First-principles data

crystal & symmetry & system & theory & remark & DOS within ~0.2 eV of EF [states/eV per atom] \\
\hline
Si2CGe & R3m, #160 & - & PBE+D3(BJ) & - & 0.189 \\
Hf2ZrS5Te & Cm, #8 & 2D sheet, 2 layers & DFT (LDA) & doubtful & 0.118 \\
(111) L12 LaSn3 surface & - & 8.3 Å film & DFT-PBEsol & doubtful & 0.661 \\
HfZrTi2N2 & Cmmm & (100) surface, 7.0 Å film & DFT (r2SCAN) & - & 0.568 \\